At the r²SCAN level, an O atom (bonded to 1 Ga and 2 Zn at 1.83 to 1.95 Å) in amorphous In-Ga-Zn oxide (In:Ga:Zn = 1:3:2) (defect-free, quenched sample 5) (remark: such values missed their lab check; a learned potential made the glass) shows a NQCC C_Q for ¹⁷O of 5.27 MHz and an EFG asymmetry parameter η of 0.47.

According to HSE06 on r2SCAN geometries, an O atom (bonded to 1 In, 1 Ga and 2 Zn; 3.17 Å from the defect) at an O vacancy (charge +2; the missing O was bonded to 2 In and 2 Zn; nearest metals In at 2.0 Å, Zn at 2.3 Å, Zn at 2.3 Å, In at 3.0 Å and Zn at 3.4 Å) in amorphous multicomponent oxide with In, Ga and Zn cations in a mole ratio of 3:1:1 (remark: such values missed their lab check; a learned potential made the glass; includes a lasting rearrangement of the glass) has a NQCC C_Q for ¹⁷O of 1.27 MHz.